Simulation summary

compound	space group	theory	lowest optical phonon frequency at Γ (imaginary shown as negative) [1/cm]
In$_2$TeSe	P3m1	PET-OMat-S+D3(BJ) (machine-learned potential)	19.62
Ag$_2$Ni	P$\bar{3}$m1	PET-OMat-S (machine-learned potential)	66.15
Ga$_4$AlBN$_6$	R3	PET-OMat-S+D3(BJ) (machine-learned potential)	163.0
Sr$_2$CN$_2$F$_2$	P$\bar{3}$m1	PET-MAD-S 1.6 (machine-learned potential)	71.00
K$_2$CdTiO$_4$	I$\bar{4}$	MACE-MPA-0+D3(BJ) (machine-learned potential)	77.08
La2NiAs	Pnma	SevenNet-0 (machine-learned potential)	43.53
Ca$_2$PdCuP$_2$	P$\bar{6}$m2	PET-OMAD-S (machine-learned potential)	82.42
WRh$_2$Ga	I4/mmm	MACE-MPA-0 (machine-learned potential)	85.86
Cd$_2$Pb$_2$SeTe$_3$	Fmm2	PET-OMAD-S (machine-learned potential)	22.27
MgNbCo$_2$	Fm$\bar{3}$m	PET-OMat-S (machine-learned potential)	192.5
TiNb$_5$C$_3$	R3	PET-OMat-S (machine-learned potential)	165.2
Ta3PdPt2	P4/mmm	MACE-MPA-0 (machine-learned potential)	60.78